- (11-20) La4InGa3 surface (R-3m, No. 166), 8.0 Å slab: DFT-PBEsol (remark: doubtful: the cell's symmetry or starting geometry may have kept it from a lower structure) workfunction 3.30 eV
- LaY4LuO9 (Cm): DFT-r2SCAN lattice parameter a 13.97 Å, lattice parameter b 3.523 Å, cell length c 8.675 Å
- (110) Ta5WRu4 surface (P4/mmm, No. 123), 9.0 Å slab: r2SCAN+D3(BJ) specific surface energy 2.84 J/m^2
- CrAuF6 (R-3, No. 148), neutral Au vacancy, periodic cell with 32 atoms: DFT-PBEsol cell spin magnetic moment 3 μB, highest spin magnetic moment among all atomic sites 1.644 μB
- YRhAu2 (P4/mmm, No. 123): DFT-HSE06 DOS near E_F (about ±0.4 eV) 0.147 states/eV per atom
- (110) MoPt2Si2Ge surface (Pmc2_1, No. 26), 9.8 Å slab: DFT-PBEsol workfunction 4.77 eV
- BiCrS3 (P-1, No. 2), Pb-on-Bi substitution, 1 out of 6: PBEsol+DMFT maximum long-time d-shell magnetic moment in the paramagnetic phase 3.126 μB, maximum short-time (τ = 0) d-shell moment 3.332 μB
- cubic indium(III) arsenide (F-43m, No. 216), Ag-on-In substitution, 1 out of 16: DFT-r2SCAN calculated HOMO-LUMO gap 0.000 eV
- (11-20) Ta3W3Mo surface (R3m, No. 160), 4.5 Å slab: DFT-r2SCAN specific surface energy 3.02 J/m^2
- (001) Ti5Ru6Al surface (Immm, No. 71), 19.3 Å slab: DFT-r2SCAN DOS near E_F (about ±0.2 eV) 0.369 states/eV per atom
- SnGe4Si (Cm, No. 8), neutral Ge on the Sn site (next to 2 Ge and 2 Si), 36-atom host supercell, chemical potentials taken from the elemental phases: DFT-r2SCAN (remark: doubtful: it includes the strain energy of another functional's geometry) ΔE_f -0.16 eV
- ZrAuIn (P63/mmc): SevenNet-0 (machine-learned potential) formation energy per atom -0.42 eV/atom